Task: estimate the r2SCAN+rVV10+SOC result for Pt on S's site in free-standing monolayer 1T-SnS2 (remark: one charge is never the lowest in HSE06 (negative U); such values missed their lab check).
Answer: transition level above valence band (+2/+1) 0.56 eV, transition level below conduction band (+2/+1) 1.40 eV, transition level relative to the vacuum level (+2/+1) -6.55 eV, transition level above valence band (+1/0) 0.10 eV, transition level below conduction band (+1/0) 1.85 eV and transition level relative to the vacuum level (+1/0) -7.01 eV

Q: What does r2SCAN give for interstitial Rh in amorphous Ta2O5 (lowest-energy site per supercell, averaged over supercells) (remark: not checked against measurements; a learned potential made the glass)?
A: The transition level above valence band (+3/+2) is 1.72 eV, the transition level above valence band (+2/+1) is 2.03 eV and the transition level above valence band (+1/-1) is 2.74 eV.

Q: What does HSE06 give for Ru on the Al site (Ru(Al)) in GaAl3P4 [#215] (chemically ordered alloy) (remark: less sure for a partly filled d or f shell; a charge may not be stable)?
A: The transition level above valence band (-1/-2) is 2.23 eV and the transition level below conduction band (-1/-2) is 0.08 eV.

Q: What does DD-RSH-CAM give for N on the S site (N(S)) in Zn4SeS3 [#215] (chemically ordered alloy) (remark: a charge may not be stable; this method missed its lab check)?
A: The transition level above valence band (+3/+2) is 0.08 eV, the transition level below conduction band (+3/+2) is 3.62 eV, the transition level above valence band (+2/+1) is 0.25 eV and the transition level below conduction band (+2/+1) is 3.45 eV.

Q: What does HSE06 give for interstitial Au in 2H-MoTe2 [P63/mmc] (remark: a lower state may be missing; spin-orbit coupling matters here, and is left out; less sure for a partly filled d or f shell; this method missed its lab check)?
A: The transition level above valence band (+1/-1) is 1.02 eV and the transition level below conduction band (+1/-1) is 0.19 eV.

Task: estimate the DD-r2SCAN result for the Cu-Zr pair (Cu(i)–Zr(Hf)) in m-HfO2 (most stable geometry for each charge state) (remark: not checked against measurements).
Answer: transition level above valence band (+1/-1) 5.32 eV, pressure coefficient of the transition level's height above the valence band (+1/-1) 23 meV/GPa and pressure coefficient of the transition level's depth below the conduction band (+1/-1) -15 meV/GPa

Task: estimate the DD-r2SCAN result for the Mn-Ga pair (Mn(i)–Ga(Si)) in c-Si (N↑ − N↓ equivalent to 5 μB at q = +1 and 4 μB at q = 0).
Answer: transition level above valence band (+1/0) 0.78 eV and transition level below conduction band (+1/0) 0.37 eV

Q: What does DD-r2SCAN give for In on C's site in C [Fd-3m] (net spin 1 μB at charge 0 and 0 μB at charge -1)?
A: The transition level above valence band (0/-1) is 1.79 eV and the transition level below conduction band (0/-1) is 3.80 eV.